Computed values

Within PET-MAD-S 1.6 (machine-learned potential), AgTeF6 (Fm-3m, No. 225) (under biaxial strain of +2.4% in the (111) plane, other dimensions fixed) is found to have a softest optical mode frequency at q = 0 (negative if unstable) of 62.58 cm^-1.
Within PET-OMat-S+D3(BJ) (machine-learned potential), Al2Te5 (Cmc2_1, No. 36) is found to have a softest optical mode frequency at q = 0 (negative if unstable) of 19.28 cm^-1.
Within DFT-PBEsol, CsSbO2 (C2/c, No. 15) is found to have a softest optical mode frequency at q = 0 (negative if unstable) of 38.21 cm^-1, an isotropic average of the lattice thermal conductivity tensor at 300 K of 1.147 W m⁻¹ K⁻¹ and an orientation-averaged phonon thermal conductivity at 300 K for isotopically pure material of 1.148 W m⁻¹ K⁻¹.
Ca2RhAgN (P4/mmm, No. 123) was studied in SG4, where its softest optical mode frequency at q = 0 (negative if unstable) equals 37.26 cm^-1.
IrSF (P3m1, No. 156) was studied in PBEsol+D3(BJ)-ATM+SOC, where its softest optical mode frequency at q = 0 (negative if unstable) equals 232.2 cm^-1.
BaCaCu2Zn2 (P-3m1, No. 164) (using the BaCaAg2Zn2 cell parameters) was studied in PET-MAD-S 1.6 (machine-learned potential), where its softest optical mode frequency at q = 0 (negative if unstable) equals 40.72 cm^-1.
Within hybrid DFT (HSE06), B19 MoIr (Pmma) (+2% biaxial strain in the (001) plane) (remark: doubtful: differences from other cells or methods may come from unequal k-meshes, smearings or other settings) is found to have a softest optical mode frequency at q = 0 (negative if unstable) of -124.6 cm^-1.
In3Al2As5 (R3m, No. 160) (uniaxial strain ∥ [0001]: +4.5%, transverse dimensions constant) was studied in DFT-PBEsol, where its softest optical mode frequency at q = 0 (negative if unstable) equals 34.35 cm^-1.
Within DFT-PBEsol, Rh2CuSn (Fm-3m, No. 225) (using the Rh2CuGe cell parameters) is found to have a softest optical mode frequency at q = 0 (negative if unstable) of 220.0 cm^-1.
CaLaAuGa (F-43m, No. 216) was studied in HSEsol, where its softest optical mode frequency at q = 0 (negative if unstable) equals 59.82 cm^-1.
MgLa2SnO6 (R-3, No. 148) (uniaxial [0001] strain of +1.6%) was studied in PET-OMAD-S+D3(BJ) (machine-learned potential), where its softest optical mode frequency at q = 0 (negative if unstable) equals 59.97 cm^-1.
Mo4Se5Te3 (P3m1, No. 156) was studied in r2SCAN+rVV10, where its softest optical mode frequency at q = 0 (negative if unstable) equals 16.00 cm^-1.
Within SevenNet-0 (machine-learned potential), Al7As4Sb3 (R3m, No. 160) (using the Al7P4Sb3 cell parameters) is found to have a softest optical mode frequency at q = 0 (negative if unstable) of 23.14 cm^-1.
Within DFT (r2SCAN), MgPdCuGa (F-43m, No. 216) is found to have a softest optical mode frequency at q = 0 (negative if unstable) of 109.7 cm^-1.
Ca2RhCuGa (Imm2, No. 44) was studied in MACE-MPA-0 (machine-learned potential), where its softest optical mode frequency at q = 0 (negative if unstable) equals 82.93 cm^-1.
InGaAl4N3P3 (Cm, No. 8) (uniaxial [100] strain of -3%) was studied in DFT-PBEsol, where its softest optical mode frequency at q = 0 (negative if unstable) equals 86.32 cm^-1.